Calculated properties

An O atom (bonded to 2 In and 3 Zn; 3.86 Å from the defect) at interstitial H (charge +1; as a hydroxyl; nearest metals Zn at 2.5 Å, In at 2.6 Å, Zn at 2.6 Å, Zn at 2.6 Å and Zn at 2.6 Å) in a-In-Zn-O (cation ratio In:Zn = 1:3) was studied in r2SCAN (remark: not checked against measurements; a learned potential made the glass; without the cell's charged background, about 0.2 eV higher per unit of positive charge; with the core hole its sign may differ), where its initial-state O 1s core-level shift (CLS) from the mean O binding energy in the defect-free film equals 0.51 eV and its initial-state contribution to the O 1s binding energy shift, referenced to the same atom with no defect present equals 0.22 eV.
gaseous Co(SiH3)2(CO)2(NO) was studied in ωB97X-D3(BJ) (remark: spin-contaminated), where its electric dipole magnitude equals 0.35 D.